[r2SCAN-D4/SMD//B3LYP-D4] the aqueous oxidation of the Si-H bond of Si(SiH3)3-H (a cluster model of silicon) by HO2⁻, 2 further explicit waters, etchant at 1 mol/L, multistep oxidation (remark: this method missed its lab check): Gibbs energy change ΔG for forming the prereaction complex from the separated reactants at 25 °C = 29.6 kJ/mol, free energy of the Si–O bond-forming transition state TS1 relative to the isolated reactants at 25 °C = 34.9 kJ/mol, Gibbs free energy of the intermediate (adduct) relative to the separated reactants at 25 °C = 26.7 kJ/mol, TS2 free energy relative to the sum of the isolated reactants (H-O forms as Si-H and O-O break with H transfer, T = 25 °C) = 45.8 kJ/mol, Gibbs free energy of the product complex relative to the separated reactants at 25 °C = -404.3 kJ/mol
[B3LYP-D4/C-PCM] second intermediate formed during Si–N scission of SiF₃-NHSiH₃ (Si3N4 cluster model) by aqueous HF, 4 further explicit waters, etchant at 1 mol/L, associative path; at this point: adduct: Si(central)–N(leaving) bond length = 1.926 angstrom
[r2SCAN molecular dynamics] BN [F-43m], primary knock-on nitrogen atom, PKA bonded to 4 B, 184-atom supercell, 0 K, recoil along [0.17 -1 0.01], 48° from the direction to a bonded neighbor, impact parameter 0.6 Å relative to the N atom 3.6 Å ahead: maximum kinetic energy of any atom other than the PKA at a recoil energy of 11.9 eV = 1.0 eV, maximum kinetic energy of any atom other than the PKA at a recoil energy of 17.2 eV = 1.1 eV, maximum kinetic energy of any atom other than the PKA at a recoil energy of 20.6 eV = 2.4 eV, maximum kinetic energy of any atom other than the PKA at a recoil energy of 24.8 eV = 2.0 eV, maximum kinetic energy of any atom other than the PKA at a recoil energy of 27.1 eV = 1.6 eV, maximum kinetic energy of any atom other than the PKA at a recoil energy of 29.7 eV = 1.1 eV
[G0W0@ωB97X-D3(BJ)//ωB97X-D3(BJ)] gaseous BCl2(NMe3), name: dichloro(trimethylamine)boron (remark: not checked against measurements): electron binding energy of occupied level 13, numbered downward from the highest with degenerate levels taken together = 15.5 eV, electron binding energy of occupied level 14, numbered downward from the highest with degenerate levels taken together = 15.5 eV, electron binding energy of occupied level 15, numbered downward from the highest with degenerate levels taken together = 17.3 eV, electron binding energy of occupied level 16, numbered downward from the highest with degenerate levels taken together = 18.5 eV, electron binding energy of occupied level 17, numbered downward from the highest with degenerate levels taken together = 21.6 eV, electron binding energy of occupied level 18, numbered downward from the highest with degenerate levels taken together = 24.1 eV
[HSE06 ΔSCF on r2SCAN+rVV10 geometries] pristine Si₀.₅Ge₀.₅(100) with buckled dimers in a p(2×2) arrangement, surface Si atom (bonded to 2 Si and Ge, and to C of the adsorbate; 0.6 Å below the adsorbate-free surface's top heavy atom) beside intact adsorbed Ru(EtCp)2, adsorbed at an areal density of 0.82/nm² (remark: its lab check passed, but had no case like this; one random arrangement of the alloy; partly dissociated, with a bond stretched by over 18%): Si 2p3/2 BE (vs. E_vac of the adsorbate-free surface, one-point calibration to experiment) = 104.43 eV, E_B(Si 2p3/2) − E_B(substrate Si 2p3/2) = 0.20 eV
[r2SCAN+rVV10] a-SiO₂ with OH:Si = 1:6 (Si₃₆O₇₅H₆ cell), reaction Si-OH + HBr → Si-Br + H2O of one molecule with one Si-OH bond, at one 1.62 Å bond picked for a low product, with the attacked Si bonded to 4 O, and the leaving O to 1 H and 1 Si at an angle of 118° to the bond, with the molecule beside it, before it reacts (remark: the glass is a bond-switching model): net atomic charge on the attacked Si (Bader) = 3.25 e, QTAIM charge of the leaving O atom = -1.47 e, Bader charge of the bromine from the molecule = -0.22 e, QTAIM charge of the transferred H atom = 0.22 e
[LAK ΔSCF on r2SCAN geometries] amorphous InGaZnO_x (In/Ga/Zn molar ratio 3/1/2), O atom (neighbours Zn at 1.86 Å (which has 4 O), Zn at 1.95 Å (4 O), Zn at 1.99 Å (4 O), In at 2.45 Å (4 O); 3.61 Å from the defect) at an O vacancy with one H 2.1 Å away (charge -1; as H on metal; the missing O was bonded to 3 In; the metals nearest to the vacant site are In at 1.8 Å, In at 2.1 Å, In at 2.5 Å, In at 3.7 Å and In at 3.7 Å) (remark: not checked against measurements; a learned potential made the glass; the structure isn't a minimum in HSE06; it may ionize in a larger cell; metals trap two of the electrons, and in HSE06 such forms are almost never as stable as charge +1; without the cell's charged background, about 0.2 eV higher per unit of positive charge): O 1s core-level binding energy shift relative to the O average in the defect-free film = -0.46 eV
[rev-vdW-DF2] bare wurtzite ZnO(10-10), ordered monolayer of the thiol C7H8S (R-SH → RS* + H*, R = benzyl, H* on a surface anion), 2.39 molecules per nm², 2 per cell: average number of bonds formed with the substrate = 2 per molecule, average S(molecule)–Zn(surface) bond distance = 2.41 angstrom
[optB88-vdW//rev-vdW-DF2] SiH₃SiH₂/TaSi₂(10-12) (Si termination, CH₃ precoverage 7.9 nm⁻²), lateral cell area: 1.53 nm² (remark: the same calculation in rev-vdW-DF2 missed its lab check on clean surfaces; the surface itself rearranges; the layer rearranges into a higher form than its reference, and a lower one may exist; an adsorbed state may be short-lived; the layer has a lower arrangement that the search missed): reaction energy of formation from gaseous SiH₄ and gaseous H₂ = -0.56 eV
[rev-vdW-DF2] amorphous InGaZnO4 with 6.9 OH per nm², band of the antisymmetric Zn-O stretch of O bonded to two Zn and Zr (one mode per cell) at the reacting site before the step O-ZrCl3* + H2O → O-ZrCl2(OH)* + HCl (earlier: ZrCl4 binds at O-H and loses Cl as HCl), 1.2 nm² cell (remark: not checked against measurements; one small patch, and a learned potential made the glass; other bonds also changed, which the equation doesn't show; less sure, as it couples to atoms that were held): IR band intensity per simulation cell (electric field along the surface normal) = 0.4 km/mol
[HISS] 4H-SiC, pair made of substitutional scandium on the silicon site and substitutional scandium on the silicon site, on two quasi-cubic Si lattice sites, total spin moment 0 μB in the 0 charge state and 1 μB in the -1 charge state, a metastable rather than ground state in the -1 charge state (remark: the spin is unsure; may be a broken-symmetry spin state; this method missed its lab check): trap level E_t − E_v (0/-1) = 0.77 eV, trap depth E_c − E_t (0/-1) = 2.91 eV
[r2SCAN+rVV10] parallel-plate capacitor of wurtzite-type AlN(0001) with both Pt(111) plates grounded, 8 cation planes thick, fcc Pt strained to fit the film, abrupt single-domain model, with 1 N added for each outermost cation at its top interface, polarized toward the top interface, at the interface that the polarization points toward (remark: not checked against measurements; an electrode reconstructed): areal density of N-N bonds = 4.0 per nm², shortest length of N-N bonds = 1.30 Å, mean length of N-N bonds = 1.30 Å
[HSE06] wurtzite BeO [P63mc], vacancy of Be, net spin 1 μB at charge -1 and 0 μB at charge -2 (remark: such energies were too low in their lab check): photon energy of vertical emission on electron capture at charge -1, if radiative = 5.87 eV, vertical photoionization energy for electron emission from charge state -2 = 8.10 eV, vertical emission energy for radiative hole capture at charge state -2 = 1.46 eV, vertical excitation energy from the VBM to the defect level, initial charge state -1 = 3.69 eV
[RPBE//rev-vdW-DF2] 1,3-cyclohexadiene adsorbed on Ru(0001) precovered with 5.9 CH₃ per nm², 1.02 nm² cell, chd: 1,3-cyclohexadiene (remark: the same calculation in rev-vdW-DF2 missed its lab check on clean surfaces): E_ads (negative if bound) = 0.85 eV, ΔE_ads relative to the clean surface (positive = weaker adsorption) = 1.57 eV
[LAK on r2SCAN geometries] amorphous In-Ga oxide (In:Ga = 1:5), O atom (bonded to 3 Ga at 1.82 to 1.89 Å) (the lower in coupling of 2 such), defect-free, quenched sample 8 (remark: such values missed their lab check; a learned potential made the glass): C_Q(¹⁷O) = 4.57 MHz
[harmonic transition-state theory on RPBE//rev-vdW-DF2] MoOCl₄* → MoCl₄* + O* on the Si-terminated Mo₃Si(110) surface with 5.9 CH₃/nm² preadsorbed, lateral cell area: 1.35 nm² (remark: the layer rearranges into a higher form than its reference, and a lower one may exist; may be too fast, as any rise to the separated fragments isn't counted): log10 of the reactive sticking probability at 300 °C, assuming no blocking by the layer = -20.1
[DD-r2SCAN] rhombohedral AlLaO₃, vacancy on the lanthanum sublattice, spin state with total moment 2 μB for defect charge -1 and 1 μB for defect charge -2 (remark: from an extrapolated curve; such values missed their lab check): E_rel (q = -1, from the q = -2 geometry) = 1.08 eV, Huang-Rhys parameter for charge state -1, from the relaxed geometry of charge state -2 = 36
[HSE06] ordered Ga₀.₅Al₀.₅Sb [P-4m2], chromium interstitial defect, ordered phase of the alloy (remark: this charge state isn't settled): shortest Cr–Ga bond length, q = +1 = 2.72 angstrom
[HSE06] Ti on Ga's site near the interface of amorphous Al2O3 on amorphous InGa3Zn2O8, 0.4 Å into the amorphous InGa3Zn2O8 from interface 1, at a site bonded to 4 O (remark: one site in one model; one charge is only metastable; the glass itself may hold the carrier; includes rebonding): ε_vert(0→+1) − E_VBM(a-InGa₃Zn₂O₈) = 2.15 eV, lattice relaxation energy following the vertical 0 → +1 transition = 1.50 eV, ΔQ (+1/0) = 4.4 amu^½ Å
[r²SCAN] Ca/W co-substituted Pca2₁ Hf₀.₅Zr₀.₅O₂ (Ca on 3.12% of cation sites, W on 3.12% of cation sites), σ = 0, Hf₁₅Zr₁₅CaWO₆₄ SQS (one configuration), monodomain, direction 1 = longest axis, direction 3 = +P defined from the fluorite structure (remark: not checked against measurements): elastic constant C11 = 321 GPa, elastic constant C22 = 384 GPa, elastic constant C33 = 375 GPa, elastic constant C23 = 123 GPa, elastic constant C13 = 90 GPa, elastic constant C12 = 122 GPa
[r2SCAN on HSE06 geometries] m-ZrO₂, pair made of substitutional hafnium on the zirconium site and substitutional carbon on the oxygen site, charge -1, spin 1/2, on the O site with 4 Zr at a mean 2.21 Å, about C1 symmetry, nucleus: Zr with 6 O at 2.05 to 2.31 Å and 1 C at 2.27 Å, 2.27 Å from the atom with the most spin (remark: this charge is never the stable one; the isotropic part lacks core polarization; in a test radical the isotropic part was over 25% off the all-electron value): ⁹¹Zr dipolar hyperfine term T (A∥ = a_iso + 2T) = -18.5 MHz
[HSE06] HfO2 [Pca21], Si on Hf's site next to a vacancy of O, charge -1, spin 1/2, on the O site with 3 Hf at a mean 2.10 Å, about C1 symmetry, nucleus: Hf with 7 O at 2.07 to 2.26 Å, 3.15 Å from the atom with the most spin (remark: the electron may be partly the host's own; the isotropic part lacks core polarization): ¹⁷⁷Hf principal hyperfine coupling constant (smallest in magnitude) = 1.27 MHz, principal component of A(¹⁷⁷Hf) with the second-largest magnitude = -4.21 MHz, ¹⁷⁷Hf principal hyperfine coupling constant (largest in magnitude) = -5.84 MHz
[RPBE] Rh/Ni(100), single adatom at a close-packed step: E(step foot) − E(terrace) = -0.365 eV
[ωB97M-V/SMD//B3LYP-D4] aqueous cleavage of the Si-O bond of Si(NH2)2(OH)-OSiH3 (a cluster model of silicon oxynitride) by HO2⁻ (keeping its O-O bond), 3 additional explicit water molecules, 1 M etchant, associative mechanism (remark: this method missed its lab check; probably overstates the barrier, as another protonated group would leave first): Gibbs free energy of activation ΔG‡ at 25 °C for the greatest climb from the reactants or any previously reached minimum (whether or not on the path) = 59.9 kJ/mol, log10 of the pseudo-first-order Eyring rate constant per bond in s⁻¹ at 25 °C and 1 mol/L etchant = 2.3, log_10 of the per-bond second-order Eyring rate constant (M⁻¹ s⁻¹) at 25 °C in the dilute limit = 4.3